DFT results

Formula; System; Theory; Remark; ⁶⁹Ga A-tensor eigenvalue of least magnitude [MHz]; Intermediate-magnitude principal value of the ⁶⁹Ga hyperfine tensor [MHz]; Largest-magnitude principal value of the ⁶⁹Ga hyperfine tensor [MHz]
GaN (gallium(III) nitride); Ag-for-Ga substitution, charge +1, spin 3/2, about C3v symmetry, nucleus: Ga with 4 N at 1.94 to 1.95 Å, 6.1 Å from the atom with the most spin, mean of 6 alike; hybrid DFT (HSE06); the isotropic part lacks core polarization; -1.79; -2.30; -2.39